Computed values

GaInSeS (space group Ima2) / r2SCAN / theoretical density 4.947 g/cc / mean nearest-neighbour (NN) spacing 2.533 angstrom / cell parameter a 6.199 angstrom / lattice parameter b 8.006 angstrom / unit-cell parameter c 7.997 angstrom / mean nearest-neighbour (NN) distance of selenium for a coordination number of 2 2.436 angstrom
Al$_{4}$Ag$_{6}$Ni$_{5}$Cu (space group Fmm2) / r2SCAN / theoretical density 8.323 g/cc / mean nearest-neighbour (NN) spacing 2.602 angstrom / cell parameter a 8.636 angstrom / lattice parameter b 11.01 angstrom / unit-cell parameter c 9.330 angstrom / mean nearest-neighbour (NN) distance of copper for a coordination number of 12 2.699 angstrom
W6Co3NiAl6 (space group P-6) / r2SCAN / theoretical density 10.87 g/cc / mean nearest-neighbour (NN) spacing 2.583 angstrom / cell parameter a 6.984 angstrom / unit-cell parameter c 5.426 angstrom / mean nearest-neighbour (NN) distance of cobalt for a coordination number of 11 2.614 angstrom / mean nearest-neighbour (NN) distance of nickel for a coordination number of 11 2.629 angstrom
Sr4SiGeO8 (space group F222) / HSE06 / theoretical density 4.383 g/cc / mean nearest-neighbour (NN) spacing 1.925 angstrom / cell parameter a 6.508 angstrom / lattice parameter b 10.37 angstrom / unit-cell parameter c 13.01 angstrom / mean nearest-neighbour (NN) distance of germanium for a coordination number of 4 1.757 angstrom
CaMgN12 (space group F222) / r2SCAN / theoretical density 2.284 g/cc / mean nearest-neighbour (NN) spacing 1.353 angstrom / cell parameter a 5.770 angstrom / lattice parameter b 10.67 angstrom / unit-cell parameter c 10.98 angstrom / mean nearest-neighbour (NN) distance of calcium for a coordination number of 8 2.545 angstrom
Ag$_{2}$NaPS$_{4}$ (space group I$\bar{4}$2m) / PBEsol / theoretical density 3.807 g/cc / mean nearest-neighbour (NN) spacing 2.267 angstrom / cell parameter a 6.077 angstrom / unit-cell parameter c 9.402 angstrom / mean nearest-neighbour (NN) distance of silver for a coordination number of 4 2.499 angstrom
BiHg$_{2}$Ba$_{2}$K$_{2}$Sb (space group P$\bar{4}$m2) / HSE06 / theoretical density 6.091 g/cc / mean nearest-neighbour (NN) spacing 3.626 angstrom / mean nearest-neighbour (NN) distance of bismuth for a coordination number of 8 3.648 angstrom / mean nearest-neighbour (NN) distance of antimony for a coordination number of 8 3.621 angstrom
Al$_{2}$Ga$_{3}$As$_{2}$P$_{3}$ (space group F222) / r2SCAN / theoretical density 3.946 g/cc / mean nearest-neighbour (NN) spacing 2.389 angstrom / mean nearest-neighbour (NN) distance of arsenic for a coordination number of 4 2.434 angstrom
Pt$_{8}$Te$_{3}$Se$_{5}$ (space group Cm) / r2SCAN+D3(BJ) / theoretical density 11.69 g/cc / mean nearest-neighbour (NN) spacing 2.472 angstrom / cell parameter a 13.24 angstrom / lattice parameter b 7.641 angstrom / unit-cell parameter c 7.915 angstrom / lattice angle β of the conventional cell 123.9 deg
KNa2Au3C6 (space group C2/m) / PBEsol / theoretical density 5.209 g/cc / mean nearest-neighbour (NN) spacing 1.799 angstrom / cell parameter a 11.60 angstrom / lattice parameter b 5.610 angstrom / unit-cell parameter c 7.625 angstrom / lattice angle β of the conventional cell 105.9 deg
Al$_{9}$Rh$_{2}$Cu$_{4}$ (space group R3) / r2SCAN / theoretical density 5.233 g/cc / mean nearest-neighbour (NN) spacing 2.470 angstrom / cell parameter a 7.187 angstrom / unit-cell parameter c 14.96 angstrom / mean nearest-neighbour (NN) distance of copper for a coordination number of 11 2.624 angstrom / mean nearest-neighbour (NN) distance of rhodium for a coordination number of 11 2.605 angstrom
PtRhCo$_{2}$V$_{2}$ (space group Pm) / r2SCAN / theoretical density 11.49 g/cc / mean nearest-neighbour (NN) spacing 2.556 angstrom / mean nearest-neighbour (NN) distance of rhodium for a coordination number of 12 2.623 angstrom / mean nearest-neighbour (NN) distance of cobalt for a coordination number of 12 2.594 angstrom
Sc3MnS4 (space group Pm-3m) / r2SCAN / theoretical density 3.742 g/cc / mean nearest-neighbour (NN) spacing 2.603 angstrom / cell parameter a 5.206 angstrom / mean nearest-neighbour (NN) distance of scandium for a coordination number of 6 2.603 angstrom / mean nearest-neighbour (NN) distance of manganese for a coordination number of 6 2.603 angstrom
PdPt3Te5Se3 (space group R3) / r2SCAN / theoretical density 9.524 g/cc / mean nearest-neighbour (NN) spacing 2.652 angstrom / cell parameter a 9.269 angstrom / unit-cell parameter c 11.01 angstrom / mean nearest-neighbour (NN) distance of selenium for a coordination number of 4 2.710 angstrom / mean nearest-neighbour (NN) distance of tellurium for a coordination number of 4 2.770 angstrom
Sn$_{2}$Al$_{3}$PtSr$_{3}$ (space group P$\bar{6}$2m) / r2SCAN / theoretical density 5.661 g/cc / mean nearest-neighbour (NN) spacing 2.955 angstrom / cell parameter a 7.556 angstrom / unit-cell parameter c 4.605 angstrom / mean nearest-neighbour (NN) distance of aluminum for a coordination number of 6 2.886 angstrom
Pb$_{3}$ZnSi$_{2}$ (space group Pn$\bar{3}$m) / r2SCAN / theoretical density 7.634 g/cc / mean nearest-neighbour (NN) spacing 2.972 angstrom / cell parameter a 6.863 angstrom / mean nearest-neighbour (NN) distance of zinc for a coordination number of 4 2.972 angstrom / mean nearest-neighbour (NN) distance of lead for a coordination number of 4 2.972 angstrom
PbSnBaTe$_{3}$ (space group C2/m) / r2SCAN / theoretical density 6.317 g/cc / mean nearest-neighbour (NN) spacing 3.288 angstrom / cell parameter a 24.58 angstrom / lattice parameter b 4.706 angstrom / unit-cell parameter c 8.152 angstrom / lattice angle β of the conventional cell 109.4 deg
ReWMoTaSe$_{8}$ (space group Pmm2) / r2SCAN+D3(BJ) / theoretical density 8.612 g/cc / mean nearest-neighbour (NN) spacing 2.525 angstrom / cell parameter a 3.361 angstrom / lattice parameter b 12.69 angstrom / unit-cell parameter c 5.783 angstrom / mean nearest-neighbour (NN) distance of molybdenum for a coordination number of 6 2.536 angstrom
RhCoW$_{2}$ (space group P1) / r2SCAN / theoretical density 15.95 g/cc / mean nearest-neighbour (NN) spacing 2.604 angstrom / cell parameter a 5.128 angstrom / lattice parameter b 5.431 angstrom / unit-cell parameter c 6.909 angstrom / mean nearest-neighbour (NN) distance of cobalt for a coordination number of 12 2.678 angstrom
In3GaScAlP6 (space group C2) / HSE06 / theoretical density 3.899 g/cc / mean nearest-neighbour (NN) spacing 2.440 angstrom / cell parameter a 5.777 angstrom / lattice parameter b 17.42 angstrom / unit-cell parameter c 5.688 angstrom / lattice angle β of the conventional cell 90.00 deg
SnSiO$_{4}$ (space group P6$_{3}$mc) / HSE06 / theoretical density 2.642 g/cc / mean nearest-neighbour (NN) spacing 1.655 angstrom / cell parameter a 5.726 angstrom / unit-cell parameter c 9.335 angstrom / mean nearest-neighbour (NN) distance of silicon for a coordination number of 4 1.607 angstrom / mean nearest-neighbour (NN) distance of tin for a coordination number of 4 1.898 angstrom
Ni$_{9}$NbTi$_{2}$Zr$_{3}$ (space group Cm) / r2SCAN / theoretical density 7.890 g/cc / mean nearest-neighbour (NN) spacing 2.499 angstrom / cell parameter a 8.448 angstrom / lattice parameter b 11.19 angstrom / unit-cell parameter c 6.041 angstrom / lattice angle β of the conventional cell 133.1 deg
Ir2RhPt12 (space group I4/m) / r2SCAN / theoretical density 20.76 g/cc / mean nearest-neighbour (NN) spacing 2.756 angstrom / cell parameter a 6.207 angstrom / unit-cell parameter c 11.74 angstrom / mean nearest-neighbour (NN) distance of rhodium for a coordination number of 12 2.772 angstrom / mean nearest-neighbour (NN) distance of iridium for a coordination number of 12 2.767 angstrom
In$_{4}$Ag$_{4}$Te$_{3}$Se$_{5}$ (space group P1) / HSE06 / theoretical density 5.689 g/cc / mean nearest-neighbour (NN) spacing 2.661 angstrom / cell parameter a 7.256 angstrom / lattice parameter b 7.544 angstrom / unit-cell parameter c 8.897 angstrom / mean nearest-neighbour (NN) distance of selenium for a coordination number of 4 2.656 angstrom
Si$_{4}$TeS$_{7}$ (space group P1) / r2SCAN+D3(BJ) / theoretical density 2.463 g/cc / mean nearest-neighbour (NN) spacing 2.160 angstrom / cell parameter a 6.404 angstrom / lattice parameter b 6.409 angstrom / unit-cell parameter c 7.833 angstrom / mean nearest-neighbour (NN) distance of sulfur for a coordination number of 2 2.133 angstrom
TaTi$_{2}$NaO$_{6}$ (space group R$\bar{3}$) / PBEsol / theoretical density 5.589 g/cc / mean nearest-neighbour (NN) spacing 1.980 angstrom / cell parameter a 5.320 angstrom / unit-cell parameter c 14.39 angstrom / mean nearest-neighbour (NN) distance of titanium for a coordination number of 3 1.930 angstrom
MnFePt2Ni7 (space group Cm) / r2SCAN / theoretical density 11.52 g/cc / mean nearest-neighbour (NN) spacing 2.488 angstrom / cell parameter a 8.159 angstrom / lattice parameter b 3.615 angstrom / unit-cell parameter c 9.244 angstrom / lattice angle β of the conventional cell 105.4 deg
Ni$_{4}$CuPt$_{2}$Rh (space group I4/mmm) / r2SCAN / theoretical density 13.19 g/cc / mean nearest-neighbour (NN) spacing 2.589 angstrom / cell parameter a 5.260 angstrom / unit-cell parameter c 7.202 angstrom / mean nearest-neighbour (NN) distance of copper for a coordination number of 12 2.602 angstrom / mean nearest-neighbour (NN) distance of nickel for a coordination number of 12 2.602 angstrom
TiCu3Ni2 (space group R3m) / r2SCAN / theoretical density 8.208 g/cc / mean nearest-neighbour (NN) spacing 2.455 angstrom / cell parameter a 4.656 angstrom / unit-cell parameter c 11.50 angstrom / mean nearest-neighbour (NN) distance of copper for a coordination number of 6 2.333 angstrom / mean nearest-neighbour (NN) distance of nickel for a coordination number of 6 2.532 angstrom
Zr4TiMn7V4 (space group I4mm) / PBEsol / theoretical density 7.521 g/cc / mean nearest-neighbour (NN) spacing 2.548 angstrom / cell parameter a 5.994 angstrom / unit-cell parameter c 12.30 angstrom / mean nearest-neighbour (NN) distance of titanium for a coordination number of 13 2.776 angstrom / mean nearest-neighbour (NN) distance of manganese for a coordination number of 13 2.741 angstrom
Ni$_{2}$Li$_{3}$NaK$_{2}$O$_{4}$ (space group C222) / PBEsol / theoretical density 3.111 g/cc / mean nearest-neighbour (NN) spacing 2.072 angstrom / cell parameter a 5.946 angstrom / lattice parameter b 9.156 angstrom / unit-cell parameter c 5.949 angstrom / mean nearest-neighbour (NN) distance of sodium for a coordination number of 4 2.291 angstrom
Ca4Au6In2Al7Ga (space group I-42m) / r2SCAN / theoretical density 7.322 g/cc / mean nearest-neighbour (NN) spacing 2.709 angstrom / cell parameter a 6.152 angstrom / unit-cell parameter c 21.94 angstrom / mean nearest-neighbour (NN) distance of gallium for a coordination number of 4 2.607 angstrom / mean nearest-neighbour (NN) distance of aluminum for a coordination number of 4 2.619 angstrom